compound; space group; method; result
Cl₃Sc₂; C2/m; derived from perturbation theory for the dielectric response (r2SCAN); "refractive index for light polarised along the slowest principal axis 3.11; largest principal component of the Born dynamical charge on scandium 3.61 e"
Nb2BeBP; Pmm2; DFT (r2SCAN); volume 12 Å3/atom